1. LuAu3 [No. 59], geometry optimized at the r²SCAN level, axis convention a < c < b: LAK average Fermi velocity 8.68 ×10⁵ m/s
2. Pd5TlAs [No. 123], crystal structure from r2SCAN: LAK average Fermi velocity 6.91 ×10⁵ m/s
3. YAlGe [No. 63], geometry optimized at the r²SCAN level, axis convention a < c < b: LAK average Fermi velocity 7.69 ×10⁵ m/s
4. Ta2Si [No. 140], crystal structure from r2SCAN: LAK average Fermi velocity 4.84 ×10⁵ m/s
5. Ni2HfSb [P63/mmc], r2SCAN structure: r2SCAN + spin-orbit coupling average Fermi velocity 3.48 ×10⁵ m/s
6. Zr3Rh5 [No. 63], r2SCAN-relaxed structure, b < c < a: HSE06 average Fermi velocity 4.97 ×10⁵ m/s
7. Ti2CdC MAX phase, crystal structure from r2SCAN: r2SCAN average Fermi velocity 5.08 ×10⁵ m/s
8. Mg3Au [No. 165], crystal structure from r2SCAN: LAK average Fermi velocity 9.89 ×10⁵ m/s
9. YCoSi2 [No. 63], r²SCAN geometry, c < a < b setting: HSE06 average Fermi velocity 7.21 ×10⁵ m/s
10. HfBe2 [P6/mmm], r2SCAN structure: PBEsol (remark: the lattice has imaginary phonons at 295 K in one or more functionals) average Fermi velocity 5.08 ×10⁵ m/s
11. L12 Pt3In [No. 221], crystal structure from r2SCAN: HSE06 average Fermi velocity 5.75 ×10⁵ m/s
12. Re3P4 [No. 12], r2SCAN-relaxed structure, b < c < a: PBEsol average Fermi velocity 4.43 ×10⁵ m/s